DFT results

| formula | symmetry | case | functional | result |
|---|---|---|---|---|
| monoclinic Al$_{2}$Ga$_{2}$NPAs$_{2}$ | C2 | - | GGA-PBEsol | bulk modulus 93 GPa |
| tetragonal CoNi$_{2}$Al$_{2}$ intermetallic | I4/mmm | (001) surface, 21.5 Å film | GGA-PBEsol | surface energy per unit area 2.55 J m-2 |
| WIr$_{3}$Co$_{2}$ intermetallic | - | (110)-cut slab, about 8 Å thick (on the ordered crystal's own axes), with Ni for the outermost Co | GGA-PBEsol | theoretical E$_{gap}$ 0.00 eV |
| SnSi8C | R3m | (11-20) surface, 5.6 Å film | PET-MAD-S 1.6 (machine-learned potential) | surface energy per unit area 0.97 J m-2 |